Computed values

Compound & Case & Method & Effective number of nearest neighbors of Ce & Average bond distance of Ce to its bonded neighbors [Å] & Effective number of nearest neighbors of O & Average bond distance of O to its bonded neighbors [Å] \\
\hline
antipolar orthorhombic (Pbca) Hf0.5Zr0.5O2 with Si on 6.25% of the cation sites and Ce on 6.25% of the cation sites & stress-free, one quasi-random Hf14Zr14Si2Ce2O64 cell & r2SCAN+rVV10 & 6.7 & 2.263 & 3.1 & 2.091 \\